Computed values

DFT-PBEsol run on ordered BiTe₁.₅S₀.₅ (#1) (remark: doubtful: the cell and its end members may not have kept one structure) finished: enthalpy of mixing ΔH_mix from the P1̄ end members BiS₂ and BiTe₂ = 20.34 meV/atom